[r2SCAN meta-GGA] Pb₂ScLiO₆ in R3, #146, under uniaxial strain of +1.6% in the [11-20] direction, other dimensions fixed: low-frequency dielectric constant = 18.7